Simulation summary

DFT-HSE06 predicts that L11 PtCu (+4.5% isotropic strain within the (11-20) plane) (remark: without LO-TO splitting) has a maximum zone-center phonon frequency (no LO-TO splitting) of 171 cm-1.
DFT-r2SCAN predicts that CdAlSbSe [#160] (constrained to the CdAlSbS lattice) (remark: without LO-TO splitting) has a maximum zone-center phonon frequency (no LO-TO splitting) of 363 cm-1.
DFT-PBEsol predicts that Li3TbBi2 intermetallic [#164] (remark: without LO-TO splitting) has a maximum zone-center phonon frequency (no LO-TO splitting) of 373 cm-1.
DFT-r2SCAN gives CsFeF6 [R-3m] (remark: without LO-TO splitting) a maximum zone-center phonon frequency (no LO-TO splitting) of 682 cm-1.
DFT-r2SCAN gives lead tin selenide (PbSn4Se5) [#12] (remark: without LO-TO splitting) a maximum zone-center phonon frequency (no LO-TO splitting) of 139 cm-1.
DFT-r2SCAN gives indium gallium aluminum arsenide (In4GaAl3As8) [#115] (remark: without LO-TO splitting) a maximum zone-center phonon frequency (no LO-TO splitting) of 369 cm-1.
EAM (force field) gives TaAu5 intermetallic [#12] (-1.5% isotropic strain within the (001) plane) (remark: doubtful: it relaxed to a cell whose proportions differ from the given one's by over 8%; without LO-TO splitting) a maximum zone-center phonon frequency (no LO-TO splitting) of 128 cm-1.
DFT-HSE06 gives Pb4SSe2Te [#160] (-1.5% isotropic strain within the (11-20) plane) (remark: without LO-TO splitting) a maximum zone-center phonon frequency (no LO-TO splitting) of 205 cm-1.